With mBEEF, we obtain for Ge5Si (C2/m) (remark: doubtful: it includes the strain energy of another functional's geometry) a ΔH_f of 0.01 eV per atom.